Computed values

Calculations on Pb2Si3C5 (space group Cm) with PBEsol (remark: doubtful: it includes the strain energy of another functional's geometry) yield an energy of formation of 0.5 eV/atom.
With PBE, we obtain for CuCoO2 (space group P4/mmm, no. 123) (remark: not the ground state; doubtful) an energy of formation of -0.5 eV/atom.
Calculations on ordered Hf0.8Ti0.2S0.4Se1.6 (space group P3m1, no. 156) with optB86b-vdW (remark: doubtful: it includes the strain energy of another functional's geometry) yield an energy of formation of -1.4 eV/atom.
With PBEsol, we obtain for BiVO4 (space group Cmmm, no. 65) an energy of formation of -1.7 eV/atom.
With vdW-DF-cx, we obtain for TiMo3S4Se4 (space group Pm, no. 6) (remark: doubtful: it includes the strain energy of another functional's geometry) an energy of formation of -1.0 eV/atom.
With PET-OMAD-S (machine-learned potential), we obtain for chalcopyrite ZnGeSb2 an energy of formation of 0.0 eV/atom.
With SevenNet-0 (machine-learned potential), we obtain for Sr2NbSnO6 (space group P4/mmm, no. 123) an energy of formation of -2.5 eV/atom.
Calculations on ordered Ba0.5Sr0.5RuO3 (space group Amm2, no. 38) with PBEsol yield an energy of formation of -1.8 eV/atom.